DFT results

* Ni in Fm-3m, No. 225, bromine in an interstitial position, FM, ground-state site, Br with 6 Ni nearest neighbours, surrounding Ni displaced from ideal positions: RPBE closest Br-Ni contact 2.10 Å, distance from Br to the nearest ideal Ni lattice site (vacant) 1.10 Å